{"compound": "Si2Ti", "space_group": "Fddd", "system": "freestanding (001) thin film (t = 1.07 nm), a < b < c, 5 atomic layers thick, ordered H adlayer on the top surface at 5.1 atoms/nm²", "method": "DFT-r2SCAN", "remark": "this method missed its lab check on elements' work functions", "WF (avg. of top and bottom faces) [eV]": 3.81}
{"compound": "one Mg atom on free-standing graphene with a divacancy whose 4 rim atoms are replaced by O", "system": "where it lands, in a periodic sheet of 70 atoms", "method": "r2SCAN+rVV10", "work function on the adatom side of the sheet [eV]": 3.90}
{"compound": "Cl overlayer of adatoms on Si-terminated Mo5Si3(110)", "system": "simulation cell of 1.01 nm² in the surface plane", "method": "rev-vdW-DF2", "WF at 9.0 per nm² [eV]": 5.78, "average Bader charge per adsorbate at a coverage of 9.0 nm⁻² [e]": -0.61, "WF at 9.9 per nm² [eV]": 5.44, "average Bader charge per adsorbate at a coverage of 9.9 nm⁻² [e]": -0.61}
{"compound": "MoSi2", "space_group": "I4/mmm", "system": "free-standing 1.81 nm thick (110) film, 8 atomic layers, with 5.6 N atoms/nm² adsorbed in an ordered layer on the top face", "method": "PBEsol on rescaled r2SCAN geometries", "remark": "this method missed its lab check on elements' work functions", "WF (avg. of top and bottom faces) [eV]": 4.60}
{"compound": "N-covered Ni(100) at a coverage of 4.2 N atoms/nm², starting from the clean surface", "system": "lateral cell area of 0.96 nm²", "method": "RPBE//r2SCAN+rVV10", "remark": "its electronic state is in doubt; r2SCAN+rVV10 missed its lab check on level shifts", "work function [eV]": 5.00, "work function change relative to the unmodified surface [eV]": 0.22}
{"compound": "iridium (211) substrate carrying an adsorbed layer of atomic oxygen", "system": "simulation cell of 1.09 nm² in the surface plane", "method": "rev-vdW-DF2", "WF at 7.3 per nm² [eV]": 6.81, "average Bader charge per adsorbate at a coverage of 7.3 nm⁻² [e]": -0.69, "WF at 9.1 per nm² [eV]": 6.91, "average Bader charge per adsorbate at a coverage of 9.1 nm⁻² [e]": -0.69, "WF at 11.0 per nm² [eV]": 6.22, "average Bader charge per adsorbate at a coverage of 11.0 nm⁻² [e]": -0.72}
{"compound": "SiH adsorbed on Co/Si-terminated CoSi2(110)", "system": "simulation cell of 1.21 nm² in the surface plane", "method": "rev-vdW-DF2", "WF at 0.8 per nm² [eV]": 4.95, "average Bader charge per adsorbate at a coverage of 0.8 nm⁻² [e]": 0.11, "WF at 2.5 per nm² [eV]": 4.86, "average Bader charge per adsorbate at a coverage of 2.5 nm⁻² [e]": 0.10, "WF at 4.9 per nm² [eV]": 4.74, "average Bader charge per adsorbate at a coverage of 4.9 nm⁻² [e]": 0.07}
{"compound": "AlNi", "space_group": "Pm-3m", "system": "freestanding (110) thin film (t = 0.61 nm), thickness: 3 atomic layers, adsorbate: N (ordered, top side only), coverage: 8.6 atoms/nm²", "method": "DFT-r2SCAN", "remark": "this method missed its lab check on elements' work functions; the adsorbed layer is unstable against desorbing as molecules", "WF (avg. of top and bottom faces) [eV]": 5.33}
{"compound": "adlayer of acac on Si-terminated PtSi(011) (axes b < a < c)", "system": "1.58 nm² cell, acac: acetylacetonate", "method": "rev-vdW-DF2", "remark": "the program warned about an electronic state", "WF at 2.5 per nm² [eV]": 3.25, "average Bader charge per adsorbate at a coverage of 2.5 nm⁻² [e]": -1.31}
{"compound": "an adlayer of CHC on Si-terminated TaSi2(10-12)", "system": "1.53 nm² cell", "method": "rev-vdW-DF2", "remark": "the surface itself rearranges", "WF at 6.5 per nm² [eV]": 4.05, "average Bader charge per adsorbate at a coverage of 6.5 nm⁻² [e]": -2.07, "WF at 9.2 per nm² [eV]": 3.98, "average Bader charge per adsorbate at a coverage of 9.2 nm⁻² [e]": -2.06, "WF at 11.8 per nm² [eV]": 3.53, "average Bader charge per adsorbate at a coverage of 11.8 nm⁻² [e]": -1.64}
{"compound": "adlayer of atomic Ti on Al-terminated γ-TiAl(110)", "system": "simulation cell of 1.37 nm² in the surface plane", "method": "rev-vdW-DF2", "remark": "the surface itself rearranges", "WF at 18.3 per nm² [eV]": 3.60}
{"compound": "an adlayer of atomic Rh on Rh(211)", "system": "1.07 nm² cell", "method": "rev-vdW-DF2", "WF at 0.9 per nm² [eV]": 5.05, "average Bader charge per adsorbate at a coverage of 0.9 nm⁻² [e]": -0.01, "WF at 5.6 per nm² [eV]": 5.15, "average Bader charge per adsorbate at a coverage of 5.6 nm⁻² [e]": -0.06, "WF at 11.2 per nm² [eV]": 5.16, "average Bader charge per adsorbate at a coverage of 11.2 nm⁻² [e]": -0.03}
{"compound": "coherently strained Pt film on bare ZrN(100)", "system": "2 atomic layers", "method": "r2SCAN+rVV10", "work function [eV]": 5.67, "nearest-neighbor distance from the first layer to substrate N [Å]": 2.06, "Bader partial charge per atom in the first layer [e]": -0.32, "surface-layer spin moment per atom, magnitude, from Hirshfeld analysis [μ_B]": 0.00, "d-band centre of the outermost atomic layer, referenced to the Fermi energy [eV]": -1.53}
{"compound": "NiSi", "space_group": "Pnma", "system": "freestanding (100) thin film (t = 0.51 nm), 8-atomic-layer slab, Si-terminated on both sides, unrelaxed spacing of 0.87 Å to the subsurface Ni layer", "method": "PBEsol on rescaled r2SCAN geometries", "remark": "this method missed its lab check on elements' work functions", "work function [eV]": 4.94}
{"compound": "NiSi2", "space_group": "Fm-3m", "system": "freestanding (111) thin film (t = 1.24 nm), 12 atomic layers, Si termination top and bottom, bulk-truncated d12(Si–Ni) = 0.78 Å, ordered O adatoms (8 nm⁻²) on the top face only", "method": "DFT-r2SCAN", "remark": "this method missed its lab check on elements' work functions", "WF (avg. of top and bottom faces) [eV]": 5.53}
{"compound": "bare Cu(111)", "system": "inhibitor layer of (diethylamino)trimethylsilane (bound by SiMe3(NEt2) → SiC7H18N* + ½ H2), 1.48 nm² cell, 0.7 molecules per nm²", "method": "r2SCAN+rVV10", "remark": "this layer may not form", "work function [eV]": 3.27}
{"compound": "Ta", "space_group": "Im-3m", "system": "freestanding (110) thin film (t = 2.34 nm), 10 monolayers", "method": "DFT-r2SCAN", "remark": "this method missed its lab check on elements' work functions", "work function [eV]": 4.84}
{"compound": "an adlayer of acac on Sc/Si-terminated ScSi(010) (axes c < a < b)", "system": "1.16 nm² cell, acac: acetylacetonate", "method": "rev-vdW-DF2", "WF at 0.9 per nm² [eV]": 3.14, "average Bader charge per adsorbate at a coverage of 0.9 nm⁻² [e]": -1.31, "WF at 2.6 per nm² [eV]": 2.85, "average Bader charge per adsorbate at a coverage of 2.6 nm⁻² [e]": -0.97, "WF at 3.4 per nm² [eV]": 2.60, "average Bader charge per adsorbate at a coverage of 3.4 nm⁻² [e]": -0.89}
{"compound": "AlIr", "space_group": "Pm-3m", "system": "freestanding (100) thin film (t = 1.95 nm), 13-atomic-layer slab with two Al-terminated surfaces", "method": "PBEsol on rescaled r2SCAN geometries", "remark": "this method missed its lab check on elements' work functions; the relaxation wasn't fully converged", "work function [eV]": 4.33}
{"compound": "adlayer of acac on the Al/Rh-terminated RhAl(110) surface", "system": "1.01 nm² cell, acac: acetylacetonate", "method": "rev-vdW-DF2", "WF at 4.0 per nm² [eV]": 3.17, "average Bader charge per adsorbate at a coverage of 4.0 nm⁻² [e]": -0.97}
{"compound": "Mo(110) (clean surface)", "system": "full inhibitor layer of (dimethylamino)trimethylsilane (bound by SiMe3(NMe2) → SiC5H14N* + ½ H2), 1.54 nm² periodic slab, molecular surface concentration 2.0 nm⁻²", "method": "r2SCAN+rVV10", "work function [eV]": 2.84}
{"compound": "(001) facet of θ-CuAl2, Al-terminated, with adsorbed OH", "system": "simulation cell of 1.46 nm² in the surface plane", "method": "rev-vdW-DF2", "remark": "the surface itself rearranges; may be far too high, as forms that rebuild the surface were set aside", "WF at 13.7 per nm² [eV]": 3.14, "WF at 15.1 per nm² [eV]": 3.29, "average Bader charge per adsorbate at a coverage of 15.1 nm⁻² [e]": -0.88}
{"compound": "one Co atom on free-standing graphene with a six-atom hole (one ring) whose 6 rim atoms each carry one F", "system": "where it lands, in a periodic sheet of 72 atoms", "method": "r2SCAN+rVV10", "work function on the adatom side of the sheet [eV]": 3.75}
{"compound": "cubic TaN(100) from a bare start, with 5.2 N per nm² substituted, each by 3 Cl", "system": "lateral cell area of 0.77 nm²", "method": "rev-vdW-DF2//r2SCAN+rVV10", "remark": "a rebuilt layer, which a real surface needn't reach; r2SCAN+rVV10's magnetism here may be an artefact; the slab may be too thin; the starting surface has a lower form", "work function [eV]": 4.43, "work function change relative to the unmodified surface [eV]": 0.92}